First-principles data

[DFT (r2SCAN)] CrAgAl2 [#123]: crystal density = 5.73 g/cm^3, energy relative to competing phases = 49 meV atom⁻¹, atomisation energy per atom = 3.50 eV atom⁻¹, density of states at the Fermi level = 0.30 per eV per atom
[r2SCAN+rVV10] SrB2O3(OH)2 [#14]: crystal density = 3.64 g/cm^3, energy relative to competing phases = 32 meV atom⁻¹, atomisation energy per atom = 5.74 eV atom⁻¹
[DFT (r2SCAN)] zinc-blende CuCl: crystal density = 4.28 g/cm^3, energy relative to competing phases = 53 meV atom⁻¹, atomisation energy per atom = 3.15 eV atom⁻¹; vs expt.: density 4.136 g/cm³ (nantokite, 298 K), cohesive energy 143 kcal/mol
[DFT (r2SCAN)] TaFeSi [Pnma], no spin: crystal density = 11.14 g/cm^3, atomisation energy per atom = 6.24 eV atom⁻¹, density of states at the Fermi level = 0.712 per eV per atom
[DFT (r2SCAN)] SrZr2VN5 [#36]: crystal density = 5.27 g/cm^3, energy relative to competing phases = 97 meV atom⁻¹, atomisation energy per atom = 6.09 eV atom⁻¹
[DFT (r2SCAN)] Hf3WN6 [#1], spin polarisation off: crystal density = 10.82 g/cm^3, atomisation energy per atom = 7.05 eV atom⁻¹
[r2SCAN+rVV10] Si3As2Se3 [#4]: crystal density = 4.12 g/cm^3, energy relative to competing phases = 51 meV atom⁻¹, atomisation energy per atom = 3.87 eV atom⁻¹
[DFT (r2SCAN)] Cu2HfO3 [C2/c]: crystal density = 7.55 g/cm^3, energy relative to competing phases = 186 meV atom⁻¹, atomisation energy per atom = 5.75 eV atom⁻¹
[DFT (r2SCAN)] BaNiC [#143]: crystal density = 4.90 g/cm^3, energy relative to competing phases = 99 meV atom⁻¹, atomisation energy per atom = 4.79 eV atom⁻¹, density of states at the Fermi level = 0.48 per eV per atom
[DFT (r2SCAN)] FeGa [#221], spin polarisation off: crystal density = 8.96 g/cm^3, atomisation energy per atom = 3.52 eV atom⁻¹, density of states at the Fermi level = 1.587 per eV per atom
[DFT (r2SCAN)] Mo3MnC [#129]: crystal density = 8.83 g/cm^3, energy relative to competing phases = 123 meV atom⁻¹, atomisation energy per atom = 5.50 eV atom⁻¹, density of states at the Fermi level = 0.49 per eV per atom
[r2SCAN+rVV10] MoSiO5 [#128]: crystal density = 3.54 g/cm^3, energy relative to competing phases = 50 meV atom⁻¹, atomisation energy per atom = 6.04 eV atom⁻¹